Q: What does r2SCAN on HSE06 geometries give for the F_O–P_Si center in zircon (ZrSiO₄) (charge +1, spin 1/2, about Cs symmetry, nucleus: O with 1 P at 1.54 Å and 2 Zr at 2.22 to 2.41 Å, 1.54 Å from the atom with the most spin, mean of 2 alike) (remark: this charge is never the stable one)?
A: The quadrupolar coupling constant χ of oxygen-17 is -5.12 MHz and the spin density integrated over the atom's Voronoi cell is 0.087 electrons.

Q: What does r2SCAN give for an In atom (neighbours O at 2.04, 2.13, 2.18, 2.20, 2.33 and 2.63 Å; nearest metal Ga at 3.21 Å) in amorphous oxide with a metal composition of In:Ga:Zn = 2:3:1 (defect-free quenched configuration #4) (remark: not checked against measurements; a learned potential made the glass)?
A: The In 1s binding energy shift without final-state effects, relative to the In average in the defect-free film is 0.11 eV.

Task: estimate the RPBE on rescaled r2SCAN geometries result for boron trapped by the titanium vacancy in TiAlN₂ [I4₁/amd] (B coordinated to 3 N, one Al atom shifted from its own site onto the Ti sublattice) (remark: not checked against measurements; the lone vacancy reconstructs, with one Al atom moved from its own site to a site of Ti).
Answer: interstitial B–vacancy binding energy without zero-point correction (positive = attractive) 3.60 eV and B–vacancy binding energy (relative to interstitial B, positive for attraction, with r2SCAN ZPE correction) 3.61 eV

Q: What does HSE06 on r2SCAN geometries give for an In atom (bonded to 5 O; 3.12 Å from the defect) at an O vacancy holding two H (charge 0; as two H on metals; the missing O was bonded to 4 In; nearest metals In at 2.2 Å, In at 2.2 Å, In at 2.3 Å, In at 2.4 Å and Ga at 3.7 Å) in amorphous In-Ga oxide (In:Ga = 2:1) (remark: such values missed their lab check, which had only other elements; a learned potential made the glass; the sign means little, as η is near 1)?
A: The quadrupole coupling constant C_Q of ¹¹⁵In is -185 MHz.

Task: estimate the HSE06 result for C on O's site next to La on Hf's site in HfZrO4 [Pc] (polar orthorhombic phase, Hf and Zr in alternate (001) planes, charge 0, spin 1/2, on the O site with 2 Hf and 2 Zr at a mean 2.19 Å, about C1 symmetry, nucleus: O with 1 C at 1.40 Å, 1 Hf at 2.30 Å and 2 Zr at 2.30 Å, 1.4 Å from the atom with the most spin) (remark: this charge is never the stable one).
Answer: local p-channel spin population (PAW-sphere projection) 0.100 electrons

Task: estimate the LAK on r2SCAN geometries result for an O atom (bonded to 2 In and 1 Ga; 3.45 Å from the defect) at interstitial H (charge -1; as a hydroxyl; nearest metals Zn at 2.6 Å, In at 2.7 Å, Ga at 2.8 Å, Zn at 2.8 Å and In at 2.8 Å) in amorphous oxide with a metal composition of In:Ga:Zn = 5:1:6 (remark: such values missed their lab check; a learned potential made the glass; it may ionize in a larger cell; metals trap two of the electrons, and in HSE06 such forms are almost never as stable as charge +1).
Answer: ¹⁷O quadrupolar coupling constant C_Q 6.14 MHz

Task: estimate the r2SCAN+rVV10 result for the etch step ClF3(g) → ClF2 (near the surface, with no covalent bond to it) + F (on 1 Se), where the ClF2 is held as an anion (ClF3 breaking its Cl-F bond) on monolayer MoSe2 (1.51 nm² slab model) (remark: charges from the smooth valence density).
Answer: transition-state Bader charge summed over all atoms of the incoming gas -0.36 e and Σq_Bader (gas-derived atoms, products adsorbed) -1.39 e

Task: estimate the rev-vdW-DF2 with HSE06 band edges result for Siᵢ in paraguanajuatite (Bi₂Se₃) (chemical potentials referenced to the elemental phases) (remark: a lower state may be missing; not checked against measurements).
Answer: defect formation energy with EF halfway between the VBM and CBM 0.21 eV and ground-state defect charge for EF − EV = Eg/2 4 e